DFT results

* Sc2ZrO (space group P63/mmc), (10-10) surface, 8.2 Å film: HSE06 theoretical band gap 0.00 eV
* LaYRhCu, slab model of the (110) surface, thickness of about 10 Å, with substitution of the outermost La by Sc: PBEsol+U (remark: doubtful) density of states N(E) averaged over approximately E$_{F}$ ± 0.2 eV 0.971 states/eV per atom